DFT results

| Crystal | Space group | Method | Formation energy [eV/atom] |
|---|---|---|---|
| tetragonal Sn3PdSr | I4mm | PBEsol | -0.63 |